Simulation summary

r2SCAN+rVV10 run on Ca2NiIrN2 (P42/mnm, tetragonal) finished: E_form = -0.80 eV/atom
r²SCAN run on Co2NiBe2B (Cmcm, orthorhombic) finished: E_form = -0.24 eV/atom